DFT (r2SCAN) run on In₂BiSe in Cmmm finished: density of states within about 0.4 eV of the Fermi level = 0.330 states/eV per atom
DFT-LDA run on NbRe3S2Se6 in P-6m2 (remark: doubtful: it includes the strain energy of another functional's geometry) finished: formation energy = -0.36 eV per atom
r²SCAN+D3(BJ) run on AuC6F5 in Cmcm finished: lattice constant b = 11.22 Å, lattice constant c = 5.421 Å, density = 3.950 g/cm³, mean distance to the nearest neighbour = 1.416 Å
hybrid DFT (HSE06) run on KLu₂NbO₆ in P2₁/c finished: computed smallest direct gap = 5.008 eV
PET-OMAD-S (machine-learned potential) run on HfRhSn in Pnma (remark: without LO-TO splitting) finished: highest zone-center phonon frequency = 213 cm⁻¹
hybrid DFT (HSE06) run on In2SnGeO7 in Cm finished: computed band gap = 3.43 eV
BEEF-vdW run on NbCrPt₆ in P4/mmm (remark: doubtful: it includes the strain energy of another functional's geometry) finished: formation energy = -0.41 eV per atom
DFT-LDA run on CaCuZn2Se4 in I-42m finished: density of states within about 0.2 eV of the Fermi level = 0.933 states/eV per atom